Calculated properties

| Formula | Functional | Remark | Thermodynamic threshold energy at 0 K [eV] |
|---|---|---|---|
| gas-phase dissociative electron attachment e⁻ + SiF2(NEt2) → SiF2⁻ + NEt2 | B2GP-PLYP-D3(BJ)//ωB97X-D3(BJ) | not checked against measurements | 1.81 |